Calculated properties

* ordered MgSe0.625S0.375 [I4/mmm, no. 139]: PBEsol+D3(BJ) (remark: doubtful: it includes the strain energy of another functional's geometry) enthalpy of mixing ΔH_mix from the Fm-3m end members MgS and MgSe 17.77 meV per atom